With PBEsol, we obtain for ZrNb2Si2 in P4/mbm a ρ(300 K) of 25.9 uOhm cm. Calculations on CuW7 in C2/m (in the W7Ag lattice) with r2SCAN yield a ρ(300 K) of 17.4 uOhm cm. With r2SCAN, we obtain for CScTeY in P-3m1 (in the YScCSe lattice) a ρ(300 K) of 37.5 uOhm cm. With PBEsol, we obtain for MgNi2In in P4/mmm a ρ(300 K) of 7.5 uOhm cm. With PBEsol, we obtain for Ag6InSn in P-6m2 a ρ(300 K) of 7.8 uOhm cm. With PBEsol, we obtain for RuIrNiAl3 in P4mm a ρ(300 K) of 8.0 uOhm cm. Calculations on CaZnSi in C2/m (on the lattice of CaZnAl) with PBEsol yield a ρ(300 K) of 47.2 uOhm cm. Calculations on AuNiSb2 in P-3m1 with r2SCAN yield a ρ(300 K) of 13.0 uOhm cm. With r2SCAN, we obtain for AgMg2Pt in Fm-3m a ρ(300 K) of 4.7 uOhm cm. Calculations on Ru2VZn in P4/mmm with PBEsol yield a ρ(300 K) of 31.3 uOhm cm. Calculations on BaCuSr in I4mm with PBEsol yield a ρ(300 K) of 46.4 uOhm cm. Calculations on TiAlSb in P4/nmm with PBEsol yield a ρ(300 K) of 33.4 uOhm cm.